Within r²SCAN+rVV10, polar orthorhombic (Pca21) Hf0.5Zr0.5O2 with Sr on 3.12% of the cation sites and W on 3.12% of the cation sites (mechanically free, single Hf15Zr15SrWO64 SQS, monodomain, long axis as 1, polarization as 3, sign of P taken from the fluorite reference) (remark: not checked against measurements) is found to have an elastic constant C11 of 345 GPa, an elastic constant C22 of 384 GPa, an elastic constant C33 of 366 GPa, an elastic constant C23 of 126 GPa, an elastic constant C13 of 101 GPa and an elastic constant C12 of 135 GPa.
The Al-Sn pair (Al_Si–Sn_Si) in alpha-quartz silicon(IV) oxide (charge 0, spin 1/2, about C1 symmetry, nucleus: Si with 4 O at 1.61 to 1.62 Å, 3.68 Å from the atom with the most spin) was studied in DFT-HSE06 (remark: HSE06, which gave the structure, may spread the hole too far; the isotropic part lacks core polarization), where its principal ²⁹Si hyperfine value (smallest in size) equals 7.72 MHz, its principal ²⁹Si hyperfine value (middle in size) equals 9.71 MHz and its principal ²⁹Si hyperfine value (largest in size) equals 9.99 MHz.
perovskite NaTaO3 ((111) film at +2% biaxial strain, space group P21/c, pseudocubic axes a ≤ b ≤ c) was studied in r²SCAN+rVV10 (remark: not checked against measurements), where its lattice constant a equals 3.897 Å, its lattice constant b equals 3.897 Å, its lattice constant c equals 3.909 Å, its volume per formula unit equals 59.32 Å³, its mean bond angle at the anions that join octahedra equals 157.8 degrees and its largest deviation of a cell angle from 90° equals 1.4 degrees.
A Si dangling bond (backed by two Si and one Ge, a centre of the Pb family) with added F near the interface of SiO2 on fully strained Si0.5Ge0.5(001) (a_∥ = a_Si) (within Si0.5Ge0.5, 0.9 Å from interface no. 1) was studied in HISS (remark: one site in one model; the site was built around H, so may be tight; a lower structure may be missing; not checked against measurements), where its binding energy (positive if bound) relative to a free F atom (charge 0 before and after) equals 5.73 eV, its binding energy (positive if bound) relative to a free F atom (Fermi level at the VBM of Si0.5Ge0.5) equals 5.73 eV, its binding energy (positive if bound) relative to a free F atom (Fermi level at mid-gap of Si0.5Ge0.5) equals 5.73 eV and its binding energy (positive if bound) relative to a free F atom (Fermi level at the CBM of Si0.5Ge0.5) equals 5.37 eV.
Within DFT-HSE06, the C-Mg pair (C_O–Mg_Ga) in β-gallium sesquioxide (charge +2, spin 1/2, on the O site with 3 Ga at a mean 1.91 Å and the Ga site with 6 O at a mean 2.00 Å, about C1 symmetry, nucleus: Ga with 3 O at 1.81 to 1.86 Å and 1 C at 2.01 Å, 2.01 Å from the atom with the most spin) is found to have a quadrupole coupling eQVzz/h of ⁶⁹Ga of -37.1 MHz, a field-gradient asymmetry η of 0.75, a net spin on the atom (in its Voronoi cell) of 0.017 electrons, a net s spin on the atom (in its PAW sphere) of 0.003 electrons, a net p spin on the atom (in its PAW sphere) of 0.007 electrons and a net d spin on the atom (in its PAW sphere) of 0.012 electrons.
Within a mean-field microkinetic model on optB88-vdW//rev-vdW-DF2 (worse than guessing on published processes), thermal ALD of Cu on Cu(111) from [Cu(Me-amd)]2, then (CH3)2NNH2 (doses: 10 Pa for 2 s then 100 Pa for 10 s, with 5 s purges, Me-amd: N,N'-dimethylacetamidinate) (remark: this model missed its lab check; the precursor already loosens a ligand as it lands; the model has no sink for the precursor's carbon, so any that stays limits growth; unlimited, CVD-like growth from an endless supply of gas) is found to have a net Cu growth per cycle (100 °C) of 0.34 atoms/nm², a net Cu growth per cycle (300 °C) of 2400 atoms/nm² and a net Cu growth per cycle (400 °C) of 160000 atoms/nm².
Within HSE06 ΔSCF on r²SCAN geometries, an O atom (neighbours Zn at 1.89 Å (which has 3 O), Zn at 2.07 Å (4 O), In at 2.17 Å (6 O), In at 2.26 Å (5 O); 2.56 Å from the defect) at an O vacancy (charge +2; the missing O was bonded to 1 In and 3 Zn; nearest metals Zn at 2.2 Å, Zn at 2.2 Å, In at 2.6 Å, Zn at 2.6 Å and Zn at 3.5 Å) in a-In-Zn-O (cation ratio In:Zn = 1:3) (remark: not checked against measurements; a learned potential made the glass; without the cell's charged background, about 0.2 eV higher per unit of positive charge) is found to have a core-level O 1s binding-energy shift (relative to its element's mean in the defect-free film) of 0.57 eV.
Within rev-vdW-DF2, the transition state for diffusion of P into the Si-terminated C49-TiSi2(021) surface (axes a < c < b, 1.2 P atoms/nm², between its most stable site on the surface and that up to 2.37 Å deep) (remark: the real surface would probably be partly covered by its own adatoms; the saddle leads to a state with a displaced host atom) is found to have a vibrational frequency of P in the fixed host (lower of two modes across the path) of 366 cm⁻¹ and a vibrational frequency of P in the fixed host (higher of two modes across the path) of 393 cm⁻¹.
Within DFT-PBEsol, cluster of 3 Sn atoms on freestanding single-layer MoS2 with one S vacancy per 16 top-layer S sites (without surface reaction) (remark: the same calculation in r2SCAN+rVV10 missed its lab check; the flat form isn't level) is found to have an energy of the heaped or upright form less the flat-lying form of 0.42 eV.
Within optB88-vdW//rev-vdW-DF2, H2O* → OH* + H* on Ru(0001) precovered with 1.3 dmbd nm⁻² (1.59 nm² cell, dmbd: 2,3-dimethylbutadiene) (remark: the same calculation in rev-vdW-DF2 missed its lab check on clean surfaces' barriers; any barrier to entering the layer is left out) is found to have an energy of the transition state relative to the gas-phase reactant of 0.20 eV.
Within r²SCAN with half a core hole, an O atom (neighbours Ga at 1.86 Å (which has 4 O), Zn at 2.06 Å (4 O), In at 2.12 Å (6 O), In at 2.23 Å (6 O)) in amorphous In-Ga-Zn oxide (In:Ga:Zn = 1:1:2) (defect-free, quenched sample 5, 1 eV broadening, energy scale calibrated to ZnO's measured peak) (remark: not checked against measurements; a learned potential made the glass) is found to have a peak cross-section of the O K-edge absorption (1st of 2 peaks) of 1.20 Mb and a peak cross-section of the O K-edge absorption (2nd of 2 peaks) of 1.09 Mb.
Be-substituted GaAlAs2 (P-4m2, 6.25% of Ga atoms replaced, dopant density 6.8×10²⁰ cm⁻³) (ordered alloy, periodic dopants in charge state q = 0, undoped lattice parameters from r2SCAN, w/o SOC) was studied in TASK on r²SCAN geometries (remark: not checked against measurements), where its band velocity relative to the undoped band's (corrected for the array's band folding, at the Fermi surface) equals 0.99, its spectral weight kept by the unfolded band (at the Fermi surface) equals 98 %, its share of the band on Be (at the Fermi surface) equals 0.8 % and its share of the band on the replaced atom before doping (at the Fermi surface) equals 0.9 %.
Within LAK on r²SCAN geometries, bulk InSb (F-43m) in which 1.56% of the antimony sites are occupied by carbon (impurity density 2.3×10²⁰ cm⁻³) (periodically repeated neutral impurity, at the pure host's r2SCAN+rVV10 lattice constants, SOC not included) (remark: not checked against measurements) is found to have a dopant scattering potential for holes (rms matrix element times cell volume, between states 0.42 Å⁻¹ apart and 0.18 eV from the band edge) of 13 eV Å³.
Within RPBE ΔSCF on r²SCAN+rVV10 geometries, a surface Ni atom (bonded to 4 Si, and to I and Ti of the adsorbate; 0.2 Å above the adsorbate-free surface's top heavy atom) beside reacted TiI4 (split into I2Ti (on Ni and Si), I (on Si) and I (on Ni)) on NiSi(010) (clean surface, Pnma indexing, b = shortest axis) (0.89 nm⁻² coverage) (remark: its lab check passed, but had no case like this; the thin slab distorts; the surface is metastable, as it has a lower form; its calibration, in a metal, may not carry over; other products may be lower) is found to have a core-level Ni 2p3/2 binding energy (from the Fermi level, calibrated to one measured line) of 852.97 eV.
Within DFT-HSE06, a regular Hf-O bond near the interface of an orthorhombic HfO2(100) film on amorphous SiO2 (0.6 Å into the orthorhombic HfO2 from interface 1, total charge 0, reaction: Hf-O + H2O → Hf-OH + H-O) (remark: one path at one site in one model; not checked against measurements) is found to have an energy of the initial state relative to the neutral site alone and H2O in the gas of -0.48 eV and an energy of the final state relative to the neutral site alone and H2O in the gas of -0.33 eV.
Within transition-state theory on RPBE//r²SCAN+rVV10, the etch step H(g) → H (on its neighbour C), with the surface's C-C parted (the first reaction of H• near the C-C back bond of (*C)2(*CH)CH) on 2×1 dimer-reconstructed diamond(100) surface, one H per dimer atom (surface area of 1.01 nm² per cell) (remark: r2SCAN+rVV10 missed its lab check on barriers; another bond may react more easily; semilocal DFT tends to lower or remove radicals' barriers) is found to have a log10 of the rate of crossing the barrier in s⁻¹ (from the gas at 1 Torr, per free site, 25 °C) of -23.9, a log10 of the rate of crossing the barrier in s⁻¹ (from the gas at 1 Torr, per free site, 250 °C) of -11.7 and a log10 of the rate of crossing the barrier in s⁻¹ (from the gas at 1 Torr, per free site, 600 °C) of -5.2.